{"compound": "CCl3F3Si", "space_group": "C2/m", "system": "at 3 GPa", "method": "DFT (LDA)", "effective mass of electrons [m_0]": 1.58}
{"compound": "ReSeTe", "space_group": "P-1, no. 2", "method": "rev-vdW-DF2", "remark": "doubtful", "effective mass of electrons [m_0]": 1.69}
{"compound": "AgAlGeO4", "space_group": "I-4", "system": "+2.4% biaxial strain in the (001) plane, other dimensions held", "method": "DFT-PBEsol", "effective mass of electrons [m_0]": 0.52}
{"compound": "Mg2Pb2ZnSe5", "space_group": "Imm2, no. 44", "method": "DFT-PBEsol", "effective mass of electrons [m_0]": 0.56}